Calculated properties

We ran r²SCAN molecular dynamics on the recoil ejection of Cl from the surface of Cl/Al(110) at a coverage of 1.1 atoms/nm² (4.867 eV primary knock-on atom Cl in the topmost position, 1 Cl–Al bond to the slab, directed along the normal toward vacuum, 0.90 nm² cell, 0 K, one simulation) (remark: the fragment may still share charge with the slab where its flight was stopped) and found that its outward normal displacement of Cl at t = 111.29 fs is 3.51 Å.

When the recoil ejection of Cl from the surface of initially bare amorphous InGaZnO4, then modified (added HCl: 6.0 per nm²) (kick along the outward normal to the Cl atom, which has 1 Cl-Zn bond to the surface and lies 0.59 Å below the highest atom, 1.16 nm² cell at 0 K, one trajectory after a recoil of 5.093 eV) is calculated with r²SCAN molecular dynamics (remark: a learned potential made the glass), the outward normal displacement of Cl at t = 10.3 fs is 0.53 Å, the outward normal displacement of Cl at t = 20.8 fs is 1.03 Å, the outward normal displacement of Cl at t = 32.8 fs is 1.54 Å, the outward normal displacement of Cl at t = 46.3 fs is 2.03 Å, the outward normal displacement of Cl at t = 62.8 fs is 2.54 Å and the outward normal displacement of Cl at t = 80.8 fs is 3.01 Å.